DFT results

The (110) surface of Ag2Al2Te3S (space group C2) was studied in HSE06, as a correction to r2SCAN+rVV10, where its ionization energy of the lowest-energy surface (HSE06) equals 5.79 eV and its electron affinity (EA) from the HSE06 hybrid functional equals 3.54 eV.